DFT results

formula; symmetry; case; method; remark; result
LiSr2AgN2; P42/mnm; -; r²SCAN; -; volume 18.7 Å³/atom
BaCo(CO₃)₂; R3̄; -; r²SCAN; -; "largest atomic moment 2.59 μB; magnetisation 0.00 T"
TaW₂Ga; Fm3̄m; -; r²SCAN; -; energy of formation 0.26 eV/atom
Li₂BN₂; Immm; -; r²SCAN; -; volume 11.6 Å³/atom
norsethite BaMg(CO₃)₂; R3̄m; -; HSE06; -; computed band gap 6.03 eV
Cs₃CrO₄F; I4/mcm; compare: mixture; LDA; -; "volume in LDA 19.73 Å³ per atom; formation energy in LDA -2.422 eV per atom"
Ra₂LaOsO₆; Fm3̄m; -; HSE06; -; computed band gap 1.98 eV
Lu₂CdO₄; Fd3̄m; -; r²SCAN; -; "density 8.54 g/cm³; energy above competing phases 52 meV/atom; cohesive energy 6.08 eV/atom"
TiW₂Re₂C₄; R3̄m; no spin; r²SCAN; -; "shear modulus 234 GPa; Young's modulus 579 GPa"
DyRu₂B₂; Fddd; -; PBE; -; volume 14.4 Å³/atom
Li2CuFeO4; P21/m; -; r2SCAN+U; -; energy of formation -1.61 eV/atom
LiCaSbO4; P2/m; -; r²SCAN; -; computed band gap 3.01 eV
Li2CoO3; Cmc21; -; r2SCAN+U; -; net moment 0.00 μB/atom
Ni2FeAl; Fm-3m; -; PBEsol; -; energy of formation -0.30 eV/atom
CsYTe₂; R3̄m; -; r2SCAN+rVV10; -; computed band gap 1.56 eV
Fe₃V₂O₁₀; P1̄; element: Fe; r2SCAN, contact part; -; contact hyperfine field at Fe 28.3 T
HfIr3B2; P6/mmm; -; r²SCAN; -; "density 16.75 g/cm³; energy above competing phases 135 meV/atom; cohesive energy 7.28 eV/atom; states at Fermi level 0.36 per eV per atom"
LuThPd₂; Amm2; -; PBE; -; net moment 0.00 μB/atom
RbOCN; Cm; -; r²SCAN; -; electronic permittivity by r2SCAN 2.33
LuTaO₄; I4₁/a; -; GW (G₀W₀@r2SCAN); -; computed band gap 6.65 eV
Cs₂PdSb₂; Cmcm; -; HSE06 with spin-orbit coupling; -; computed band gap 1.28 eV
epsilon-CoSi; -; -; PBE; -; volume 10.9 Å³/atom
Cs₄CrP₂Cl; I4/m; -; r2SCAN+rVV10; the magnetic order is undecided; net moment 0.38 μB/atom
ThOsBr; P-3m1; -; r2SCAN+rVV10; -; "density 9.84 g/cm³; energy above competing phases 52 meV/atom; cohesive energy 6.47 eV/atom; states at Fermi level 0.52 per eV per atom"